DFT results

anti-bixbyite trimagnesium diphosphide by DFT-r2SCAN => total magnetic moment per atom 0.00 μB/atom
ZnUO4 (Cmmm) by DFT-r2SCAN => ρ 8.13 g/cm3, energy relative to competing phases -4 meV/atom, cohesive energy of the solid 5.76 eV per atom
CuSbSe (Imm2) by DFT-r2SCAN => ΔH_f -0.03 eV per atom
Cs2Ba2Ca3H8S2 (I4/mmm) by DFT-r2SCAN => modulus of elasticity in shear 23 GPa, elastic modulus 55 GPa
YNb2C3 (C2/m) by DFT-r2SCAN => ΔH_f -0.57 eV per atom
Cs2MgBeAs2 (Ibam) by r2SCAN+rVV10 => volume 27.4 A^3/atom
ScNi4Sn (F-43m) by DFT-PBEsol => ρ 8.39 g/cm3, Fermi-level density of states 0.79 per eV per atom
VP2O7 (P2_1/c) by r2SCAN+U => computed bandgap 1.07 eV
YHfN2 (P4/mmm), (001) face by DFT-r2SCAN => surface energy γ 1.37 J m-2
Nb4FeOs3Sb4 (P-43m), (110) face, NM calculation by DFT-r2SCAN => surface energy γ 2.28 J m-2
Mn3Pt4Al (P4/mmm) by DFT-r2SCAN => ΔH_f -0.83 eV per atom
ThCr2Si2-type ScCo2Si2, (100) face by DFT-r2SCAN (remark: on (100), C next to Co and Sc, H to Co and Si) => dissociative chemisorption energy of CH4 with fragments on neighbouring sites at the r²SCAN level -0.70 eV